Computed values

compound; case; method; remark; core-level C 1s binding-energy shift (relative to C bonded to 2 H and 2 C in gaseous BuNH2, a mean over 2 such atoms) [eV]; initial-state part of the C 1s shift (relative to C bonded to 2 H and 2 C in gaseous BuNH2, a mean over 2 such atoms) [eV]; final-state (screening) part of the C 1s shift (relative to C bonded to 2 H and 2 C in gaseous BuNH2, a mean over 2 such atoms) [eV]
dehydrated a-SiO₂ surface carrying free OH groups (1.4 per nm²) alongside strained, exposed Si atoms; "C atom (bonded to 2 H and 2 C; one of 2 alike) of intact adsorbed BuNH2, adsorbed at an areal density of 0.69/nm²"; r2SCAN ΔSCF on r2SCAN+rVV10 geometries; "not checked against measurements; one small patch, and a learned potential made the glass; the surface is metastable, as it has a lower form"; 0.36; 1.01; -0.65